DFT (r2SCAN) gives the (210) surface of Mg2CdAs2 (space group Pmma) (remark: perhaps lowered by a distortion) a γ$_{surf}$ of 0.5 J/m².
r2SCAN+rVV10 gives Ta14W13MoO76Te (space group R3) a formation enthalpy of -2.6 eV atom⁻¹.
DFT (r2SCAN) gives Cs2Mg5(BF4)12 (space group P-1) a G-modulus of 5 GPa and an E-modulus of 12 GPa.
r2SCAN+rVV10 gives Bi4TeSe4S (space group R-3m) a formation enthalpy of -0.4 eV atom⁻¹.
hybrid DFT (HSE06) gives Mo$_3$O$_8$ (space group Cmmm) a net spin moment of 0.0 μ_B/atom.
DFT (r2SCAN) predicts that Zr3O (space group P63/mmc) has a calculated band gap E$_g$ of 0.0 eV.
the study of doping limits (r2SCAN+rVV10, against HSE06's band edges) gives BiIn2AsS2 (space group P3m1) a p-type pinning level E$_{pin}$ − E$_{VBM}$ of -0.16 eV and an n-type pinning energy below the CBM of 0.25 eV.
DFT (PBEsol) predicts that a single copper impurity atom in BNZr$_4$ (space group Imma) has a solution energy of Cu of 1.59 eV, a Cu dissolution enthalpy under solute-saturated conditions of 2.17 eV, a change in crystal volume on incorporating a single copper impurity of 6.1 Å3 and a change in heat of solution ΔH$_{sol}$ on going from the elemental reference to saturation of 0.57 eV.
DFT (r2SCAN) gives C$_6$Cs (space group R-3m) an atomic volume of 17 Å³ per atom.
DFT (r2SCAN) gives C$_8$Pt$_2$Ti$_9$ (space group I4/mmm) a G-modulus of 157 GPa and an E-modulus of 390 GPa.
G0W0 with spin-orbit coupling predicts that AlAsO$_4$ (space group P2/c) has a calculated band gap E$_g$ of 5.8 eV.
DFT (r2SCAN) predicts that Al$_2$CaNa$_2$O$_{12}$P$_2$Si (space group Ibca) has a formation enthalpy of -2.9 eV atom⁻¹.